Computed values

Formula & System & Functional & Remark & Thermochemical threshold energy at 0 K [eV] \\
\hline
the gas-phase dissociative ionization e⁻ + SiH2(OSiH3) → SiH2 + SiH3O⁺ (rearranged) + 2 e⁻ & - & CCSD(T)//ωB97X-D3(BJ) & not checked against measurements & 10.65 \\
gas-phase dissociative ionization e⁻ + RhCp(NCMe) → Rh(NCMe) + Cp⁺ + 2 e⁻ & NCMe: acetonitrile & r²SCAN-D4//ωB97X-D3(BJ) & not checked against measurements & 11.33 \\
the gas-phase dissociative ionization e⁻ + Si(NMe2)2 → Si(NMe2) + NMe2⁺ + 2 e⁻ & - & B2GP-PLYP-D3(BJ)//ωB97X-D3(BJ) & not checked against measurements; a ground state's spin is unsure; the ion is taken intact, though it has a lower isomer & 12.33 \\
the gas-phase dissociative electron attachment e⁻ + InMe3(OH2) → InMe2(OH2)⁻ (as loosely held pieces) + CH3 & - & r²SCAN-D4//ωB97X-D3(BJ) & not checked against measurements & 1.26 \\
gas-phase dissociative electron attachment e⁻ + Co(NH2)(chd) → Co(NH2)⁻ + chd & chd: 1,3-cyclohexadiene & B2GP-PLYP-D3(BJ)//ωB97X-D3(BJ) & not checked against measurements; a ground state's spin is unsure; spin-contaminated & 0.75 \\
the gas-phase dissociative ionization e⁻ + GaH3(AsH3) → GaH2(AsH3) + H⁺ + 2 e⁻ & - & PBE0-D3(BJ)//ωB97X-D3(BJ) & not checked against measurements & 16.93 \\
gas-phase dissociative ionization e⁻ + Si(OMe)3(OiPr) → Si(OMe)2(OiPr) + OCH3⁺ (rearranged) + 2 e⁻ & - & r²SCAN-D4//ωB97X-D3(BJ) & not checked against measurements & 12.40 \\
the gas-phase dissociative ionization e⁻ + HfOCl → HfO + Cl⁺ + 2 e⁻ & - & PBE0-D3(BJ)//ωB97X-D3(BJ) & not checked against measurements & 17.39 \\
the gas-phase dissociative electron attachment e⁻ + POBr → PBr + O⁻ & - & PBE0-D3(BJ)//ωB97X-D3(BJ) & not checked against measurements & 4.83 \\
gas-phase dissociative ionization e⁻ + Ta(NEt2)3 → Ta(NEt2)2 + NEt2⁺ (rearranged) + 2 e⁻ & - & r²SCAN-D4//ωB97X-D3(BJ) & not checked against measurements & 8.66 \\
dissociative electron attachment to gas-phase SeCl(SH) yielding Se(SH)⁻ + Cl & - & r²SCAN-D4//ωB97X-D3(BJ) & not checked against measurements & 0.57 \\
gas-phase dissociative electron attachment e⁻ + MoMeF2 → MoMeF⁻ + F & - & PBE0-D3(BJ)//ωB97X-D3(BJ) & not checked against measurements; a ground state's spin is unsure & 4.36 \\
appearance of Te⁺ from gas-phase TeBr under electron impact (co-products: Br + 2 e⁻) & - & ωB97M-V//ωB97X-D3(BJ) & not checked against measurements & 11.14 \\
dissociative electron attachment to gas-phase SiCl$_2$(NH$_2$) yielding Cl⁻ and SiCl(NH$_2$) & - & ωB97M-V//ωB97X-D3(BJ) & not checked against measurements & -1.00 \\
the gas-phase dissociative electron attachment e⁻ + AlMe3 → AlMe2⁻ + CH3 & - & PBE0-D3(BJ)//ωB97X-D3(BJ) & not checked against measurements & 2.61 \\
gas-phase dissociative electron attachment e⁻ + Zr(OEt)3 → Zr(OEt)2⁻ + OEt & - & ωB97M-V//ωB97X-D3(BJ) & not checked against measurements; a structure keeps a stray imaginary mode & 4.45 \\
gas-phase dissociative electron attachment e⁻ + Fe(C4H6) → Fe⁻ + 1,3-C4H6 & ligand: butadiene & ωB97M-V//ωB97X-D3(BJ) & not checked against measurements; unsure, as CCSD(T) disagrees & 0.64 \\
H-atom loss on electron ionization of gaseous C$_2$H$_2$ (products: C$_2$H⁺ + H + 2 e⁻) & parent molecule: acetylene & CCSD(T)//ωB97X-D3(BJ) & - & 17.27 \\
gas-phase dissociative ionization e⁻ + MoO2(NMe2)2 → MoO2(NMe2)⁺ + NMe2 + 2 e⁻ & - & PBE0-D3(BJ)//ωB97X-D3(BJ) & not checked against measurements & 11.26 \\
gas-phase dissociative ionization e⁻ + SeMe(SH) → Se(SH) + CH3⁺ + 2 e⁻ & - & ωB97M-V//ωB97X-D3(BJ) & not checked against measurements & 12.12 \\
gas-phase ion-pair formation e⁻ + MoO2(OEt) → MoO(OEt)⁺ + O⁻ + e⁻ & - & B2GP-PLYP-D3(BJ)//ωB97X-D3(BJ) & not checked against measurements & 12.66 \\
dissociative ionization of gaseous WOS into WO + S⁺ + 2 e⁻ by electron impact & - & r²SCAN-D4//ωB97X-D3(BJ) & not checked against measurements; a ground state's spin is unsure & 15.78 \\
the gas-phase dissociative electron attachment e⁻ + Mo(O)MeCl → MoMeCl⁻ + O & - & B2GP-PLYP-D3(BJ)//ωB97X-D3(BJ) & not checked against measurements & 5.40 \\
gas-phase dissociative ionization e⁻ + Al(allyl)3 → Al(allyl)2⁺ + allyl + 2 e⁻ & - & PBE0-D3(BJ)//ωB97X-D3(BJ) & not checked against measurements & 8.40 \\
the gas-phase ion-pair formation e⁻ + Cu(dmap) → Cu⁻ + dmap⁺ (rearranged) + e⁻ & dmap: 1-dimethylamino-2-propoxo & B2GP-PLYP-D3(BJ)//ωB97X-D3(BJ) & not checked against measurements & 6.84 \\
the gas-phase ion-pair formation e⁻ + AcOMe → OAc⁻ + CH3⁺ + e⁻ & parent molecule: methyl acetate & CCSD(T)//ωB97X-D3(BJ) & not checked against measurements & 10.29 \\
the gas-phase dissociative electron attachment e⁻ + Ga(SiCl3)Cl2 → Ga(SiCl3)Cl + Cl⁻ & - & B2GP-PLYP-D3(BJ)//ωB97X-D3(BJ) & not checked against measurements & 0.67 \\
the gas-phase dissociative ionization e⁻ + Ru(PhEt)(C4H6) → Ru(C4H6)⁺ + PhEt + 2 e⁻ & PhEt: ethylbenzene, ligand: butadiene & PBE0-D3(BJ)//ωB97X-D3(BJ) & not checked against measurements & 9.38 \\
the gas-phase dissociative ionization e⁻ + RuI2(CO)2 → RuI(CO)2⁺ + I + 2 e⁻ & - & ωB97M-V//ωB97X-D3(BJ) & not checked against measurements & 10.25 \\
H-atom loss on electron ionization of gaseous InHBr (products: InBr⁺ + H + 2 e⁻) & - & CCSD(T)//ωB97X-D3(BJ) & not checked against measurements & 10.02 \\
the gas-phase dissociative ionization e⁻ + Te(OMe) → Te⁺ + OCH3 + 2 e⁻ & - & r²SCAN-D4//ωB97X-D3(BJ) & not checked against measurements & 11.04 \\
gas-phase dissociative electron attachment e⁻ + SiMe2F → SiMe2⁻ + F & - & CCSD(T)//ωB97X-D3(BJ) & not checked against measurements & 5.04 \\